Simulation summary

## Pd [Fm-3m]
LDA (VWN) results
remark: doubtful: the average over energy may be far from the value at the Fermi level itself, and can even change the other way
electronic DOS in a window of about ±0.4 eV centered on the Fermi energy: 1.685 states/eV per atom

## PtNi4 [C2/m, monoclinic], spins ferromagnetic
PBE results
electronic DOS in a window of about ±0.4 eV centered on the Fermi energy: 1.456 states/eV per atom
spin polarization P close to the Fermi level: -58.63 %
highest spin magnetic moment among all atomic sites: 0.696 Bohr magnetons

## Nb2ZrN3 [P2/m]
r2SCAN results
electronic DOS in a window of about ±0.4 eV centered on the Fermi energy: 0.411 states/eV per atom

## CrS2 [Fd-3m, cubic], started as R-3m
LDA results
electronic DOS in a window of about ±0.4 eV centered on the Fermi energy: 0.759 states/eV per atom
spin polarization P close to the Fermi level: 72.02 %
highest spin magnetic moment among all atomic sites: 2.008 Bohr magnetons

## HfGeSi4Sb8 [I-4]
PBE results
electronic DOS in a window of about ±0.4 eV centered on the Fermi energy: 0.412 states/eV per atom

## InNa3O2 [Pmmm, orthorhombic]
revPBE results
electronic DOS in a window of about ±0.4 eV centered on the Fermi energy: 0.258 states/eV per atom

## Ni6MoSi6 [P6/mmm, hexagonal]
r2SCAN results
remark: doubtful
electronic DOS in a window of about ±0.4 eV centered on the Fermi energy: 0.398 states/eV per atom

## W2MoReTe8 [Pm, monoclinic], at 6 GPa
PBE+D3(BJ) results
electronic DOS in a window of about ±0.4 eV centered on the Fermi energy: 0.402 states/eV per atom

## NbZr3O8 [I4/mmm, tetragonal], at 6 GPa
r2SCAN results
electronic DOS in a window of about ±0.4 eV centered on the Fermi energy: 0.334 states/eV per atom

## ordered Hg2SnS2Te0.5Se0.5 [Amm2, orthorhombic]
PBE results
remark: doubtful
electronic DOS in a window of about ±0.4 eV centered on the Fermi energy: 0.282 states/eV per atom

## Sb2BiClI2 [Pmc2_1, orthorhombic]
LDA results
electronic DOS in a window of about ±0.4 eV centered on the Fermi energy: 0.206 states/eV per atom

## orthorhombic LaTiO3, -1.5% biaxial strain in the (001) plane
PBEsol results
remark: doubtful: the average over energy may be far from the value at the Fermi level itself, and can even change the other way
electronic DOS in a window of about ±0.4 eV centered on the Fermi energy: 0.427 states/eV per atom

## ZrMo3Te8 [Pm], +2.4% uniaxial strain along [001]
PBE results
electronic DOS in a window of about ±0.4 eV centered on the Fermi energy: 0.538 states/eV per atom

## CaFe2O4 [Cmcm, orthorhombic], -1% uniaxial strain along [001]
PBEsol results
electronic DOS in a window of about ±0.4 eV centered on the Fermi energy: 0.680 states/eV per atom
spin polarization P close to the Fermi level: -32.88 %
highest spin magnetic moment among all atomic sites: 3.022 Bohr magnetons
energy difference ΔE with respect to the unstrained lattice: 0.827 meV atom⁻¹
tension-positive uniaxial stress: -1.789 GPa
experimental value: unstrained CaFe2O4 (Pnma): ordered moment = 4 μB (for Fe, 4.2 K)

## MgCo6Si6 [P6/mmm, hexagonal]
SCAN results
electronic DOS in a window of about ±0.4 eV centered on the Fermi energy: 0.388 states/eV per atom

## CaCdCo2Al8 [Cmmm, orthorhombic]
PBE results
electronic DOS in a window of about ±0.4 eV centered on the Fermi energy: 0.303 states/eV per atom

## TaNb5P6 [Imm2, orthorhombic], +2.4% biaxial strain in the (010) plane
LDA results
electronic DOS in a window of about ±0.4 eV centered on the Fermi energy: 0.288 states/eV per atom

## Nb3MoO8 [Cmmm], -3% biaxial strain in the (100) plane
PBEsol results
remark: doubtful: it relaxed to a cell whose proportions differ from the given one's by over 8%
electronic DOS in a window of about ±0.4 eV centered on the Fermi energy: 0.442 states/eV per atom
spin polarization P close to the Fermi level: 0.90 %
highest spin magnetic moment among all atomic sites: 0.506 Bohr magnetons
energy difference ΔE with respect to the unstrained lattice: 44.51 meV atom⁻¹
⟨σ∥⟩ (tension positive): -21.75 GPa

## PtSSe [P-1, triclinic], P-1 order with 54% unlike pairs
LDA (VWN) results
electronic DOS in a window of about ±0.4 eV centered on the Fermi energy: 0.209 states/eV per atom

## PtGa4 [Fmmm]
r2SCAN results
electronic DOS in a window of about ±0.4 eV centered on the Fermi energy: 0.362 states/eV per atom

## MnZn4 [Im-3m, cubic]
PW91 results
remark: not the ground state; doubtful
electronic DOS in a window of about ±0.4 eV centered on the Fermi energy: 0.753 states/eV per atom

## WMn3Co4P4 [Pm, monoclinic], +2.25% biaxial strain in the (100) plane, other dimensions held
PBEsol results
electronic DOS in a window of about ±0.4 eV centered on the Fermi energy: 0.596 states/eV per atom
spin polarization P close to the Fermi level: -11.48 %
highest spin magnetic moment among all atomic sites: 3.125 Bohr magnetons

## Ta2Nb2CuAgAl10 [I4/mmm, tetragonal]
PBEsol results
remark: doubtful: the average over energy may be far from the value at the Fermi level itself, and can even change the other way
electronic DOS in a window of about ±0.4 eV centered on the Fermi energy: 0.556 states/eV per atom

## La3Pt3As4 [I-43d, cubic]
AM05 results
electronic DOS in a window of about ±0.4 eV centered on the Fermi energy: 0.811 states/eV per atom

## Hf6CN5 [C2/m, monoclinic], +1.6% uniaxial strain along [100]
PBEsol results
electronic DOS in a window of about ±0.4 eV centered on the Fermi energy: 0.257 states/eV per atom

## Ti3C2Sn MAX phase [P6_3/mmc, hexagonal]
LDA (VWN) results
electronic DOS in a window of about ±0.4 eV centered on the Fermi energy: 0.345 states/eV per atom

## spinel LiV2O4, started as Fd-3m
PBE results
electronic DOS in a window of about ±0.4 eV centered on the Fermi energy: 0.633 states/eV per atom
spin polarization P close to the Fermi level: 75.30 %
highest spin magnetic moment among all atomic sites: 1.318 Bohr magnetons
relative energy vs. the P21/m polymorph: -48.72 meV atom⁻¹

## IrMn [P4/mmm]
PBE results
remark: doubtful: the run may have ended in a false, metastable or unconverged electronic or spin state
electronic DOS in a window of about ±0.4 eV centered on the Fermi energy: 1.066 states/eV per atom
highest spin magnetic moment among all atomic sites: 2.850 Bohr magnetons

## RuCo2NiSi8 [Cmmm], at 10 GPa
PBEsol results
electronic DOS in a window of about ±0.4 eV centered on the Fermi energy: 0.301 states/eV per atom

## FeB-type HfSi [Pnma]
PBE results
electronic DOS in a window of about ±0.4 eV centered on the Fermi energy: 0.285 states/eV per atom

## Mo3VS8 [Imm2], +4.5% shear strain between [100] and [001]
GFN1-xTB (tight binding) results
electronic DOS in a window of about ±0.4 eV centered on the Fermi energy: 0.420 states/eV per atom

## ZrMnSn2 [Pmm2], spins ferromagnetic
PBEsol results
electronic DOS in a window of about ±0.4 eV centered on the Fermi energy: 0.737 states/eV per atom
spin polarization P close to the Fermi level: -20.45 %
highest spin magnetic moment among all atomic sites: 3.159 Bohr magnetons